Task: estimate the HSE12 result for a neutral Au-site vacancy (V(Au)) in Au2Ba5Rh (Pbam) (supercell size: 32 atoms).
Answer: density of states within about 0.4 eV of the Fermi energy 0.544 states/eV per atom

Q: What does WC give for C2MoNb (P-62m)?
A: The density of states within about 0.4 eV of the Fermi energy is 0.566 states/eV per atom and the energy relative to the composition-weighted average of MoC and NbC in their P-6m2 forms is 9.377 meV atom⁻¹.

Task: estimate the r2SCAN+SOC result for a neutral C-site vacancy (V(C)) (next to 5 Hf and 1 Nb) in C4Hf3Nb (Cmmm) (supercell size: 32 atoms).
Answer: density of states within about 0.4 eV of the Fermi energy 0.214 states/eV per atom

Q: What does DFT (PBEsol) give for a substitutional Pt impurity at the Ni site (Pt(Ni)) (site 1 of 2) in Al2Ni3 (Fdd2) (1 out of 18)?
A: The density of states within about 0.4 eV of the Fermi energy is 0.629 states/eV per atom.

Task: estimate the vdW-DF2 result for a neutral Ni-site vacancy (V(Ni)) in NiRh5Ta2 (Pbam) (supercell size: 32 atoms).
Answer: density of states within about 0.4 eV of the Fermi energy 0.679 states/eV per atom

Task: estimate the HSE06 hybrid DFT result for WTi2IrO8 (Cmm2).
Answer: density of states within about 0.4 eV of the Fermi energy 0.123 states/eV per atom

Q: What does r2SCAN meta-GGA give for neutral W on the Mo site (W(Mo)) (next to 8 Mo) in Mo5W2 (I4/mmm) (supercell size: 35 atoms)?
A: The density of states within about 0.4 eV of the Fermi energy is 0.537 states/eV per atom.

Q: What does vdW-DF3-opt1 give for CuPt4RhTi6 (I4/mmm)?
A: The density of states within about 0.4 eV of the Fermi energy is 1.040 states/eV per atom and the energy relative to the composition-weighted average of Ti3RhPt2 and Ti3CuPt2 in their P4/mmm forms is -8.010 meV atom⁻¹.